[LC-ωPBE-D3(BJ)/SMD//B3LYP-D4 with no outer waters] the aqueous conversion of [Pd(C5H7O2)(OH)(H2O)] (square planar, singlet, ligand bound by 2 carbonyl O) to [Pd(C5H7O2)(OH)(H2O)2] (square planar, singlet, ligand bound by 1 C), balanced by liquid water; ligand, in any protonation state: acetylacetonate (remark: not checked against measurements): standard Gibbs free energy change at 25 °C = 28.4 kJ mol⁻¹
[r²SCAN on HSE06 geometries] zinc-blende SiGe (space group F-43m), P on Ge's site next to Sb on Si's site, an ordered alloy, charge +1, spin 1/2, about C3v symmetry, nucleus: Si with 4 Ge at 2.40 Å, 5.83 Å from the atom with the most spin, mean of 3 alike: spin density integrated over the atom's Voronoi cell = 0.015 electrons
[PBEsol on rescaled r²SCAN geometries] orthorhombic TiSi (space group Pnma, no. 62), suspended (001)-oriented film, 1.75 nm in thickness,, 28 atomic layers, both faces Si/Ti-terminated and cut 1.13 Å above the next Si/Ti layer (remark: not checked against measurements): excess energy with respect to bulk at 0 K = 0.226 eV per atom, surface excess energy based on nominal area at 0 K = 2.17 J/m^2
[ωB97X-D3(BJ)] gas-phase reaction TaClF4 + HCl → TaCl2F3 + HF: length of the reacting Ta–F bond in the first reactant = 1.85 Å, Mayer bond order of the reacting Ta-F bond in the first reactant = 1.08, Hirshfeld charge of Ta in the first reactant = 0.93 e, length of the reacting H–Cl bond in the second reactant = 1.28 Å, Mayer bond order (MBO) of the reactive H–Cl bond in the second reactant = 0.99
[B2GP-PLYP-D3(BJ)//ωB97X-D3(BJ)] the gas-phase dissociative electron attachment e⁻ + Si(allyl)Cl3 → Si(allyl)Cl2⁻ + Cl (remark: not checked against measurements): thermochemical threshold Eth(0 K) = 2.41 eV
[r²SCAN-D4//ωB97X-D3(BJ)] gas-phase oxidative addition Rh(EtCp) + H2O → RhH(EtCp)(OH) (remark: the same calculation in ωB97M-V missed its lab check on activation energies): activation enthalpy ΔH‡ at 298 K for the triplet pathway from isolated reactants = -10.2 kJ mol⁻¹
[harmonic transition-state theory on rev-vdW-DF2] HCOOH* dissociation to COOH* + H* on O/Ru(0001) with 5.9 O atoms/nm², 1.02 nm² cell (remark: this method missed its lab check on clean surfaces' barriers; the barrier may be too high, as the path starts above the reactants' lowest state; any barrier to entering the layer is left out): base-10 logarithm of the reaction probability per incident gas molecule at 300 °C, if not blocked by the layer = -2.4
[DFT-HSE06] interstitial H near the interface of amorphous SiO2 on β-Ga2O3(-201), 1.6 Å into the amorphous SiO2 from interface 2, bonded to 1 O at charge +1, bonded to 1 Ga at charge -1 (remark: one site in one model; its depth differs with its charge; this method missed its lab check): charge transition level (CTL) +1/-1 with the β-Ga2O3 VBM set to zero = 4.11 eV, transition level below conduction band of β-Ga2O3 (+1/-1) = 0.08 eV, Et − Ev (+1/-1), a-SiO2 = 4.52 eV, EC − Et (+1/-1, a-SiO2) = 2.95 eV
[harmonic transition-state theory on RPBE//rev-vdW-DF2] the reaction SiH3N(CH3)2* → SiH2N(CH3)2* + H* on Ni/Si-terminated NiSi(111) precovered with 1.9 (Cp) per nm², 1.54 nm² cell (remark: an adsorbed state may be short-lived; the saddle has no imaginary mode on a rigid slab; the saddle is mainly another motion than the bond's breaking; may be too fast, as any rise to the separated fragments isn't counted; the reactant is unbound in this method, so this means little): log10 of the rate constant of the forward reaction in s⁻¹ at 200 °C = 10.8, log10 of the rate constant of the forward reaction in s⁻¹ at 300 °C = 11.1, log10 of the rate constant of the forward reaction in s⁻¹ at 400 °C = 11.3
[harmonic transition-state theory on RPBE//rev-vdW-DF2] reaction H2* → 2 H* on Si-terminated IrSi(011) (axes b < a < c) precovered with 8.9 Cl per nm², 1.57 nm² cell (remark: the reactant is unbound in this method, so this means little): log10 of the rate constant of the forward reaction in s⁻¹ at 200 °C = 12.8, log10 of the rate constant of the forward reaction in s⁻¹ at 300 °C = 12.8, log10 of the rate constant of the forward reaction in s⁻¹ at 400 °C = 12.8
[optB86b-vdW on r²SCAN geometries] hexagonal VN (space group P-6m2, no. 187), Ni at the vanadium position, rich limits set by the pure elements or spontaneous vacancies, ignoring other compounds (remark: not checked against measurements): defect formation energy of dissolved Ni, V-rich chemical potentials, bulk Ni reference = 3.94 eV, defect formation energy of dissolved Ni, N-rich chemical potentials, bulk Ni reference = 1.20 eV
[RPBE] oxygen grain-boundary diffusion along the CSL Σ5 (310)[001] symmetric tilt boundary in face-centred cubic gold (remark: the same calculation in r2SCAN missed its lab check): segregation energy relative to the most stable site in bulk Au (negative = favourable) = -0.51 eV